{"formula": "amorphous Co81B10P9", "xc": "r²SCAN", "remark": "a learned potential made the glass; this method failed its lab check", "phononic thermal conductivity k_ph at 300 K [W/(m·K)]": 0.90}
{"formula": "amorphous W80Mo20", "xc": "r²SCAN", "remark": "a learned potential made the glass; some cells are partly ordered", "ρ [g/cm3]": 16.8}
{"formula": "amorphous Si0.77Y0.18Ca0.05O0.873N0.658", "xc": "r2SCAN+rVV10", "remark": "a learned potential made the glass", "amorphous limit of thermal conductivity (Cahill–Pohl) at 300 K [W/(m·K)]": 1.2, "high-temperature minimum thermal conductivity (Cahill model) [W/(m·K)]": 1.5, "longitudinal elastic wave speed [km s⁻¹]": 6.85, "shear sound velocity [km s⁻¹]": 3.82}
{"formula": "amorphous B31C39H30 (1.558 g/cc)", "xc": "r2SCAN with HSE06's shift", "remark": "a learned potential made the glass; this method failed a lab check: refractive index", "n at 633 nm": 2.977}